When monoclinic Nb4CN (space group C2/m) is calculated with r²SCAN, the average net Bader charge per Nb atom is 0.91 e, the average net Bader charge per C atom is -1.87 e and the average net Bader charge per N atom is -1.75 e. When cubic CaMgPdAg intermetallic (space group F-43m) is calculated with r²SCAN, the average net Bader charge per Ca atom is 1.34 e, the average net Bader charge per Mg atom is 1.47 e, the average net Bader charge per Pd atom is -1.63 e and the average net Bader charge per Ag atom is -1.18 e. When Na2CaPuCl8 (space group P2/m) is calculated with r2SCAN+U, the average net Bader charge per Na atom is 0.89 e, the average net Bader charge per Ca atom is 1.61 e, the average net Bader charge per Pu atom is 2.32 e and the average net Bader charge per Cl atom is -0.71 e. We ran r2SCAN+U on tetragonal silver vanadium fluoride (Ag2VF6) (space group P4_2/mnm) and found that its average net Bader charge per Ag atom is 0.85 e, its average net Bader charge per V atom is 2.42 e and its average net Bader charge per F atom is -0.69 e. We ran r²SCAN on orthorhombic lanthanum magnesium oxide (La2MgO4) (space group Cmce) and found that its average net Bader charge per La atom is 2.09 e, its average net Bader charge per Mg atom is 1.74 e and its average net Bader charge per O atom is -1.48 e. We ran r²SCAN on orthorhombic YSc7 intermetallic (space group Immm) and found that its average net Bader charge per Y atom is 0.16 e and its average net Bader charge per Sc atom is -0.02 e. We ran r²SCAN on hexagonal V6Ge2P (space group P-62m) and found that its average net Bader charge per V atom is 0.76 e, its average net Bader charge per Ge atom is -1.34 e and its average net Bader charge per P atom is -1.86 e. We ran r²SCAN on triclinic cesium mercury fluoride (Cs2Hg2F7) (space group P-1) and found that its average net Bader charge per Cs atom is 0.94 e, its average net Bader charge per Hg atom is 1.43 e and its average net Bader charge per F atom is -0.68 e. We ran r²SCAN on orthorhombic palladium copper germanide (PdCu6Ge2) (space group Immm) and found that its average net Bader charge per Pd atom is -0.36 e, its average net Bader charge per Cu atom is 0.06 e and its average net Bader charge per Ge atom is 0.00 e. When tetragonal lanthanum rhenium oxide (La2ReO5) (space group I4/m) is calculated with r²SCAN, the average net Bader charge per La atom is 2.20 e, the average net Bader charge per Re atom is 1.93 e and the average net Bader charge per O atom is -1.27 e. When monoclinic TlGaSe2 (space group C2/c) is calculated with r2SCAN+rVV10, the average net Bader charge per Tl atom is 0.61 e, the average net Bader charge per Ga atom is 1.07 e and the average net Bader charge per Se atom is -0.84 e. When PtB (space group I4/mmm) is calculated with r²SCAN, the average net Bader charge per Pt atom is -0.37 e and the average net Bader charge per B atom is 0.37 e. When Ca3Cu2Ge3 (space group Cmcm) is calculated with r²SCAN, the average net Bader charge per Ca atom is 1.36 e, the average net Bader charge per Cu atom is -0.42 e and the average net Bader charge per Ge atom is -1.07 e. We ran r2SCAN+rVV10 on CaAgBi2 (space group P4/mmm) and found that its average net Bader charge per Ca atom is 1.35 e, its average net Bader charge per Ag atom is -0.24 e and its average net Bader charge per Bi atom is -0.56 e. When trigonal AcAlSeO6 (space group P312) is calculated with r²SCAN, the average net Bader charge per Al atom is 2.59 e, the average net Bader charge per Ac atom is 2.43 e, the average net Bader charge per Se atom is 2.92 e and the average net Bader charge per O atom is -1.32 e. We ran r²SCAN on tetragonal NbV3Ru4 intermetallic (space group P4/mmm) and found that its average net Bader charge per Nb atom is 0.95 e, its average net Bader charge per V atom is 1.14 e and its average net Bader charge per Ru atom is -1.09 e. When FrFe(SeO4)2 (space group R-3) is calculated with r2SCAN+U, the average net Bader charge per Fr atom is 0.94 e, the average net Bader charge per Fe atom is 2.06 e, the average net Bader charge per Se atom is 3.00 e and the average net Bader charge per O atom is -1.12 e. When monoclinic potassium bismuth neptunium sulfide (K3Bi2NpS6) (space group C2/m) is calculated with r2SCAN+rVV10, the average net Bader charge per K atom is 0.80 e, the average net Bader charge per Bi atom is 1.37 e, the average net Bader charge per Np atom is 1.89 e and the average net Bader charge per S atom is -1.17 e. When monoclinic Li2PbSiSe4 (space group Cm) is calculated with r²SCAN, the average net Bader charge per Li atom is 0.89 e, the average net Bader charge per Pb atom is 1.03 e, the average net Bader charge per Si atom is 2.26 e and the average net Bader charge per Se atom is -1.27 e. We ran r²SCAN on Li6Sr3Nb2O11 (space group Pmma) and found that its average net Bader charge per Li atom is 0.89 e, its average net Bader charge per Sr atom is 1.59 e, its average net Bader charge per Nb atom is 2.79 e and its average net Bader charge per O atom is -1.43 e. We ran r2SCAN+rVV10 on triclinic C10H7ClN4O7 (space group P-1) and found that its average net Bader charge per C atom is 0.57 e, its average net Bader charge per H atom is 0.25 e, its average net Bader charge per O atom is -0.79 e, its average net Bader charge per N atom is -0.45 e and its average net Bader charge per Cl atom is -0.11 e. We ran r²SCAN on phase III Na2SO4 and found that its average net Bader charge per Na atom is 0.90 e, its average net Bader charge per S atom is 4.07 e and its average net Bader charge per O atom is -1.47 e. When LaCu2Ag (space group R-3m) is calculated with r²SCAN, the average net Bader charge per La atom is 1.45 e, the average net Bader charge per Cu atom is -0.46 e and the average net Bader charge per Ag atom is -0.53 e. When tetragonal CaNiCN (space group P4/nmm) is calculated with r²SCAN, the average net Bader charge per Ca atom is 1.44 e, the average net Bader charge per Ni atom is 0.26 e, the average net Bader charge per C atom is -0.05 e and the average net Bader charge per N atom is -1.64 e. We ran r²SCAN on orthorhombic Mg3Pd5 intermetallic (space group Pbam) and found that its average net Bader charge per Mg atom is 1.59 e and its average net Bader charge per Pd atom is -0.96 e. When monoclinic CaZn2Sn2 intermetallic (space group C2/m) is calculated with r²SCAN, the average net Bader charge per Ca atom is 1.43 e, the average net Bader charge per Zn atom is -0.09 e and the average net Bader charge per Sn atom is -0.62 e. When hexagonal Sc6PdBi2 intermetallic (space group P-62m) is calculated with r²SCAN, the average net Bader charge per Sc atom is 1.29 e, the average net Bader charge per Pd atom is -3.38 e and the average net Bader charge per Bi atom is -2.17 e. When MnTi5(PO4)6 (space group P1) is calculated with r2SCAN+U, the average net Bader charge per Mn atom is 1.62 e, the average net Bader charge per Ti atom is 2.21 e, the average net Bader charge per P atom is 3.90 e and the average net Bader charge per O atom is -1.50 e. We ran r²SCAN on hexagonal LaAu6Ga4 intermetallic (space group P-6m2) and found that its average net Bader charge per La atom is 1.67 e, its average net Bader charge per Au atom is -0.64 e and its average net Bader charge per Ga atom is 0.54 e. We ran r2SCAN+rVV10 on MgCd3Te4 (space group P-43m) and found that its average net Bader charge per Mg atom is 1.60 e, its average net Bader charge per Cd atom is 0.61 e and its average net Bader charge per Te atom is -0.86 e. We ran r²SCAN on tetragonal FeRh2Ir intermetallic (space group I-4m2) and found that its average net Bader charge per Fe atom is 0.78 e, its average net Bader charge per Rh atom is -0.15 e and its average net Bader charge per Ir atom is -0.48 e. When orthorhombic thallium lanthanum sulfide (TlLa3S6) (space group Cmc2_1) is calculated with r2SCAN+rVV10, the average net Bader charge per Tl atom is 0.92 e, the average net Bader charge per La atom is 1.95 e and the average net Bader charge per S atom is -1.13 e.